Calculated properties

Formula & Symmetry & System & Functional & Remark & Result & observed \\
\hline
Fr3HI2 & P-3m1 & - & PBEsol & - & modulus of rigidity (Hill average) 4.15 GPa; VRH-averaged elastic modulus E 10.72 GPa; elastic stiffness c11 12.00 GPa; elastic stiffness c12 5.63 GPa; elastic stiffness c13 7.17 GPa & - \\
SrGeF6 & Fm-3m & - & HSE06 & - & theoretical E_g 8.7 eV & - \\
SrSnZnSb2 & Cmc21 & - & LDA & - & reflectance R at λ = 589 nm 55.14 %; real part of the complex refractive index at 589 nm 4.067; Im(ñ) at 589 nm 3.254; real part of the complex refractive index at 193 nm 0.553; Im(ñ) at 193 nm 1.923 & - \\
Sc3Hf2TaIr6 & Cmmm & - & LDA+SOC & - & formation energy -0.9 eV/atom & - \\
NiCuAl3 & Imm2 & - & r²SCAN & - & lattice parameter along the a axis 2.893 Å; lattice constant b 3.174 Å; unit cell dimension c 14.17 Å; theoretical density 5.187 g/cm^3; mean NN distance 2.514 Å & - \\
Zr3Co3Zn2Hg & Amm2 & (001) plane strained biaxially by -4.5% & SevenNet-l3i5 (machine-learned potential) & - & energy relative to the unstrained structure 25.00 meV/atom; half-trace of the in-plane stress tensor (compression negative) -6.040 GPa & - \\
Sr2Tl2Se5 & Ima2 & - & PBEsol & - & formation energy -0.9 eV/atom & - \\
L12 TiAl3 & Pm-3m & uniaxial strain ∥ [110]: -3%, transverse dimensions constant & PBEsol & without LO-TO splitting & highest phonon wavenumber at q = 0 (without LO–TO splitting) 384 cm⁻¹ & - \\
TlCuSe & P4/nmm & - & rev-vdW-DF2 & without LO-TO splitting & highest phonon wavenumber at q = 0 (without LO–TO splitting) 157 cm⁻¹ & - \\
TaPd5Si & P4/mmm & - & PET-OMat-S (machine-learned potential) & - & modulus of rigidity (Hill average) 60.24 GPa; VRH-averaged elastic modulus E 162.3 GPa; elastic stiffness c11 229.9 GPa; elastic stiffness c12 152.5 GPa; elastic stiffness c13 143.5 GPa; elastic stiffness c33 259.2 GPa & - \\
FeCo7 & P-6m2 & - & LDA & - & density of states N(E) averaged over approximately E_F ± 0.2 eV 0.931 states/eV per atom; spin polarization near the Fermi level -64.12 %; maximum atom-resolved spin moment 2.504 μ_B & - \\
ScTiGeN & P-3m1 & - & PET-MAD-S 1.6 (machine-learned potential) & - & lowest zone-center optical phonon frequency (negative if imaginary) 87.04 cm⁻¹ & - \\
full-Heusler MnCo2Si & - & (001) plane strained biaxially by +1.6% & WC & - & theoretical E_g 0.0 eV & unstrained MnCo2Si (full-Heusler, Fm-3m): band gap 0 eV (metallic, no gap) \\
TiRuNi2Ge2 & P4mm & - & PET-OMat-S (machine-learned potential) & - & bulk modulus B 174 GPa & - \\
Al4NPAs2 & P3m1 & on the lattice of Ga4NPAs2 & MS-PBEl & doubtful: the gap is so narrow that the bands may be crossed or inverted & theoretical E_g (direct) 0.079 eV & - \\
MgGeO3 & Pbca & -1.5% biaxial strain in the (001) plane & HSE06 & - & electron effective mass m* 0.39 m_0 & - \\